Computed values

With r²SCAN+rVV10, we obtain for orthorhombic Sr2CdAs2 (Cmc2_1, orthorhombic) (at 600 K) a third- to second-order force ratio F3/F2 in percent at classical thermal displacements of 26, a percentage share of four-phonon interactions in the scattering of heat-conducting phonons of 9 and a Wigner coherence term as a percentage of total κL of 17.

With r²SCAN+U, we obtain for rhombohedral La2ZnNiO6 (R-3, rhombohedral) (at 300 K) a third- to second-order force ratio F3/F2 in percent at classical thermal displacements of 15, a percentage share of four-phonon interactions in the scattering of heat-conducting phonons of 16 and a Wigner coherence term as a percentage of total κL of 17.

Calculations on monoclinic Sr2CaAl2P4 (C2/m, monoclinic) (at 300 K) with r2SCAN yield a third- to second-order force ratio F3/F2 in percent at classical thermal displacements of 18, a percentage share of four-phonon interactions in the scattering of heat-conducting phonons of 7 and a Wigner coherence term as a percentage of total κL of 4.

Calculations on tetragonal BaMgAsF (P4/nmm, tetragonal) (at 300 K) with r2SCAN yield a third- to second-order force ratio F3/F2 in percent at classical thermal displacements of 19, a percentage share of four-phonon interactions in the scattering of heat-conducting phonons of 7 and a Wigner coherence term as a percentage of total κL of 2.